Calculated properties

At the LDA on PBEsol geometries level, randomly located oxygen interstitial defects (O_i) in cobalt aluminide (CoAl) (Pm-3m) (2.8 per 100 host sites, ferromagnetic initial configuration) (remark: the interstitials may not be on their most stable site) shows a density of states at the Fermi level of 0.40 states/(eV atom). At the RPBE on rescaled r²SCAN geometries level, a self-supporting film (orientation (11-20), thickness 0.63 nm) of Pd2Al3 (P-3m1) (3-atomic-layer-thick film) shows a density of states at the Fermi level of 0.452 states/(eV atom). According to r2SCAN, a freestanding [110]-oriented nanowire, 0.79 nm in diameter, of Al3Hf (I4/mmm) (tI8 D0₂₂ lattice, 16 atoms per period along the axis, as Al12Hf4) (remark: magnetic here, unlike the bulk, perhaps spuriously; another spin state competes) has a density of states at the Fermi level of 0.237 states/(eV atom). According to PBEsol on rescaled r²SCAN geometries, a self-supporting film (orientation (110), thickness 0.29 nm) of ditantalum silicide (Ta2Si) (I4/mcm) (3 atomic planes, both surfaces ending in Ta 0.75 Å above the adjacent Si plane as cut) (remark: the relaxation wasn't fully converged; functionals differ widely on its moments) has a density of states at the Fermi level of 1.22 states/(eV atom).